With r²SCAN, we obtain for Rh on Sn's site in rutile SnO2 (P42/mnm) (in its lowest form at each charge) (remark: the supercell may bias an open shell's anisotropy; not checked against measurements) a lowest eigenvalue of the elastic dipole tensor in charge state +1, with the Fermi level at the VBM (positive for lattice expansion) of -8.8 eV, an intermediate principal value of the elastic dipole tensor (positive = expansive) for charge state +1, Fermi level at the VBM of -6.0 eV and a highest elastic dipole principal value for the defect with charge +1, Fermi level at the top of the valence band (expansion positive) of -5.2 eV.
Calculations on the Al-Al pair (Al_Si–Al_Si) in 3C-SiC (ground-state configuration in each charge state) with HSEsol (remark: not checked against measurements) yield an algebraically smallest eigenvalue of Pij, the elastic dipole tensor, in the 0 charge state (positive if the crystal expands) of 0.7 eV, a P2 (q = 0), elastic dipole tensor eigenvalue with P1 ≤ P2 ≤ P3 (positive for expansion) of 14.4 eV and an elastic dipole tensor, max. principal value (q = 0, > 0 for expansion) of 16.8 eV.
With HSE, we obtain for the Zn-Hf pair (Zn_Al–Hf_Al) in w-AlN (ground-state configuration in each charge state) (remark: not checked against measurements) an algebraically smallest eigenvalue of Pij, the elastic dipole tensor, in the 0 charge state (positive if the crystal expands) of 11.5 eV, a P2 (q = 0), elastic dipole tensor eigenvalue with P1 ≤ P2 ≤ P3 (positive for expansion) of 17.2 eV and an elastic dipole tensor, max. principal value (q = 0, > 0 for expansion) of 17.8 eV.
Calculations on Rh on Zn's site in wurtzite ZnO (P63mc) (in its lowest form at each charge) with DD-r2SCAN (remark: not checked against measurements) yield a lowest eigenvalue of the elastic dipole tensor in charge state +2, with the Fermi level at the VBM (positive for lattice expansion) of 5.4 eV, an intermediate principal value of the elastic dipole tensor (positive = expansive) for charge state +2, Fermi level at the VBM of 9.4 eV and a highest elastic dipole principal value for the defect with charge +2, Fermi level at the top of the valence band (expansion positive) of 14.9 eV.
With DD-r2SCAN, we obtain for Sc on Hf's site next to a vacancy of O in monoclinic HfO2 (P21/c) (in its lowest form at each charge) (remark: the supercell may bias an open shell's anisotropy; not checked against measurements) an algebraically smallest eigenvalue of Pij, the elastic dipole tensor, in the 0 charge state (positive if the crystal expands) of -4.1 eV, a P2 (q = 0), elastic dipole tensor eigenvalue with P1 ≤ P2 ≤ P3 (positive for expansion) of -1.7 eV and an elastic dipole tensor, max. principal value (q = 0, > 0 for expansion) of -0.2 eV.
With HSE, we obtain for a substitutional Pt atom in diamond-cubic Ge (ground-state configuration in each charge state) (remark: the spin is unsure) an algebraically smallest eigenvalue of Pij, the elastic dipole tensor, in the 0 charge state (positive if the crystal expands) of -4.9 eV, a P2 (q = 0), elastic dipole tensor eigenvalue with P1 ≤ P2 ≤ P3 (positive for expansion) of -4.9 eV and an elastic dipole tensor, max. principal value (q = 0, > 0 for expansion) of 7.2 eV.
With DD-r2SCAN, we obtain for Br in an interstitial position in CaF₂ (Fm3̄m) (in the most stable geometry along its diffusion pathway) (remark: not checked against measurements) a lowest eigenvalue of the elastic dipole tensor in charge state -1, with the Fermi level at the VBM (positive for lattice expansion) of 17.7 eV, an intermediate principal value of the elastic dipole tensor (positive = expansive) for charge state -1, Fermi level at the VBM of 20.2 eV and a highest elastic dipole principal value for the defect with charge -1, Fermi level at the top of the valence band (expansion positive) of 29.6 eV.
Calculations on Os on the Al site in sapphire (Al₂O₃) (ground-state configuration in each charge state) with DD-r2SCAN (remark: the supercell may bias an open shell's anisotropy; not checked against measurements) yield an algebraically smallest eigenvalue of Pij, the elastic dipole tensor, in the 0 charge state (positive if the crystal expands) of 12.7 eV, a P2 (q = 0), elastic dipole tensor eigenvalue with P1 ≤ P2 ≤ P3 (positive for expansion) of 13.5 eV and an elastic dipole tensor, max. principal value (q = 0, > 0 for expansion) of 13.5 eV.